Ti6CO2 [P-31m, No. 162] by r2SCAN -> rms displacement at 298 K (Ti, c) 0.067 Å, rms displacement at 298 K (Ti, perpendicular to c) 0.068 Å, rms displacement at 298 K (C, c) 0.067 Å, rms displacement at 298 K (C, perpendicular to c) 0.075 Å, rms displacement at 298 K (O, c) 0.068 Å, rms displacement at 298 K (O, perpendicular to c) 0.071 Å
calcium metagermanate wollastonite by r2SCAN -> rms displacement at 298 K (O, a) 0.110 Å, rms displacement at 298 K (O, b) 0.102 Å, rms displacement at 298 K (O, c) 0.102 Å
Mg2PdF8 [C2/m] by r2SCAN -> rms displacement at 298 K (Mg, a) 0.084 Å, rms displacement at 298 K (Mg, b) 0.085 Å, rms displacement at 298 K (Mg, c) 0.090 Å, rms displacement at 298 K (Pd, a) 0.076 Å, rms displacement at 298 K (Pd, b) 0.066 Å, rms displacement at 298 K (Pd, c) 0.081 Å
SrAl2GeO6 [C2/c, No. 15] by r2SCAN -> rms displacement at 298 K (Sr, a) 0.119 Å, rms displacement at 298 K (Sr, b) 0.111 Å, rms displacement at 298 K (Sr, c) 0.084 Å, rms displacement at 298 K (Al, a) 0.084 Å, rms displacement at 298 K (Al, b) 0.084 Å, rms displacement at 298 K (Al, c) 0.074 Å
chromium(III) tetraphosphate [P2_1/c, No. 14] by r²SCAN+U -> rms displacement at 298 K (Cr, a) 0.059 Å, rms displacement at 298 K (Cr, b) 0.060 Å, rms displacement at 298 K (Cr, c) 0.065 Å, rms displacement at 298 K (P, a) 0.066 Å, rms displacement at 298 K (P, b) 0.066 Å, rms displacement at 298 K (P, c) 0.062 Å
Ba3HfIr2O9 [P63/mmc] by r2SCAN -> rms displacement at 298 K (O, c) 0.081 Å, rms displacement at 298 K (O, perpendicular to c) 0.083 Å
Y3ScO6 [Cmc2_1, No. 36] by r2SCAN -> rms displacement at 298 K (Y, a) 0.069 Å, rms displacement at 298 K (Y, b) 0.066 Å, rms displacement at 298 K (Y, c) 0.066 Å, rms displacement at 298 K (Sc, a) 0.078 Å, rms displacement at 298 K (Sc, b) 0.068 Å, rms displacement at 298 K (Sc, c) 0.059 Å
stannite copper cadmium tin selenide by r2SCAN -> rms displacement at 298 K (Se, c) 0.109 Å, rms displacement at 298 K (Se, perpendicular to c) 0.110 Å
Hf3GeO8 [I-42m] by r2SCAN -> rms displacement at 298 K (Hf, c) 0.064 Å, rms displacement at 298 K (Hf, perpendicular to c) 0.061 Å, rms displacement at 298 K (Ge, c) 0.063 Å, rms displacement at 298 K (Ge, perpendicular to c) 0.058 Å, rms displacement at 298 K (O, c) 0.075 Å, rms displacement at 298 K (O, perpendicular to c) 0.079 Å
Hg2P3Cl [C2/c, No. 15] by r2SCAN -> rms displacement at 298 K (Hg, a) 0.121 Å, rms displacement at 298 K (Hg, b) 0.118 Å, rms displacement at 298 K (Hg, c) 0.142 Å, rms displacement at 298 K (P, a) 0.095 Å, rms displacement at 298 K (P, b) 0.096 Å, rms displacement at 298 K (P, c) 0.092 Å
BaAgBiSe3 [P21/m] by r²SCAN+rVV10 -> rms displacement at 298 K (Ag, a) 0.167 Å, rms displacement at 298 K (Ag, b) 0.138 Å, rms displacement at 298 K (Ag, c) 0.129 Å, rms displacement at 298 K (Ba, a) 0.122 Å, rms displacement at 298 K (Ba, b) 0.096 Å, rms displacement at 298 K (Ba, c) 0.115 Å
CrBr3 [R-3] by r²SCAN+U+rVV10 -> rms displacement at 298 K (Cr, c) 0.122 Å, rms displacement at 298 K (Cr, perpendicular to c) 0.098 Å, rms displacement at 298 K (Br, c) 0.133 Å, rms displacement at 298 K (Br, perpendicular to c) 0.118 Å